r2SCAN+rVV10 predicts that the reaction Se-Se + CH3OH → Se-OCH3 + H-Se of one molecule with one Se-Se bond in GeSe2 (amorphous) (at one 2.35 Å bond picked as typical, with the attacked Se bonded to 1 Se and 1 Ge, and the leaving Se to 1 Se and 1 Ge at an angle of 97° to the bond, with the molecule beside it, before it reacts) (remark: a learned potential made the glass) has a separation between the attacked Se and the departing Se of 2.34 Å, a Se(attacked)–O(molecule) distance of 3.20 Å, a distance between the attacking molecule's oxygen and the transferring hydrogen of 0.97 Å and a d(Se_leaving–H_transferred) of 3.69 Å.